Simulation summary

With r²SCAN, we obtain for Ag2CdGeSe2Te2 (C2) (remark: doubtful: the gap is so narrow that the bands may be inverted) a direction-averaged hole mass m_h (harmonic mean) of 0.568 m0.